Simulation summary

r²SCAN gives YCa$_3$Te$_4$ (Cmmm, no. 65) a formation energy of -1.81 eV/atom. r²SCAN predicts that ordered Hf$_{0.5}$Zr$_{0.5}$W$_2$MoC$_3$ (Pm, no. 6) has a formation energy of -0.32 eV/atom.